compound & space group & case & theory & remark & result \\
\hline
hexagonal Ti2AlN & P63/mmc, hexagonal & MAX phase, uniaxial tension along [2-1-10], all other stress components relaxed & DFT (r2SCAN) & this method missed its lab check; in r2SCAN an instability sets in before the peak & ideal tensile strength (first peak of the true stress) 34.7 GPa; ratio of the ideal strength to the Young's modulus 0.114 \\
a perfect crystal of fcc Cu & - & pulled normal to (513) at 0 K with the lateral lattice held and no shear, in its smallest cell, which allows no slip & DFT (r2SCAN) & not checked against measurements & ideal tensile strength (the highest normal stress) 22.4 GPa \\
InP & F-43m & ordered alloy with Sn on 1 of 8 In sites, neutral In7SnP8 cell of symmetry F-43m, in tension along [111], other stresses relaxed & HSE06 on r²SCAN geometries & not checked against measurements; earlier instabilities weren't tested & ideal tensile strength (estimated at r2SCAN's peak strain) 11.3 GPa \\
hexagonal Co & P63/mmc, hexagonal & stretched along [10-11], otherwise unconstrained & DFT (r2SCAN) & the same calculation in PBEsol missed its lab check; this functional wrongly puts hcp cobalt above fcc, which may make its peak early & ideal tensile strength (first peak of the true stress) 8.19 GPa \\
hexagonal Ti5Si3 & P63/mcm, hexagonal & Mn5Si3 prototype, [10-10] tensile loading, all other stresses zero & DFT (r2SCAN) & this method missed its lab check; in r2SCAN an instability sets in before the peak & ideal tensile strength (first peak of the true stress) 31.0 GPa; ratio of the ideal strength to the Young's modulus 0.124 \\
cubic V & Im-3m, cubic & stretched along [100], otherwise unconstrained & DFT (r2SCAN) & this method missed its lab check; in r2SCAN an instability sets in before the peak & ideal tensile strength (first peak of the true stress) 17.9 GPa; ratio of the ideal strength to the Young's modulus 0.106 \\
Mo & Im-3m & ordered alloy with W on 1 of 16 Mo sites, neutral Mo15W cell of symmetry Pm-3m, in tension along [100], other stresses relaxed & RPBE & not checked against measurements; earlier instabilities weren't tested & ideal tensile strength (first peak of the true stress) 27.3 GPa; engineering tensile strain at the peak stress 12.5 % \\
tetragonal BaTiO3 & P4mm, tetragonal & tetragonal perovskite cell, [101] tension, otherwise stress-free & HSE06 on r²SCAN geometries & the same calculation in r2SCAN missed its lab check; in r2SCAN the structure is unstable, or nearly so, even before it's strained; the functionals may not fail in the same way; earlier instabilities weren't tested & ideal tensile strength (estimated at r2SCAN's peak strain) 7.88 GPa \\